| Crystal | System | Method | net spin moment [μB/atom] |
|---|---|---|---|
| Mg3CuCl8 | sheet | DFT (PBEsol) | 0.08 |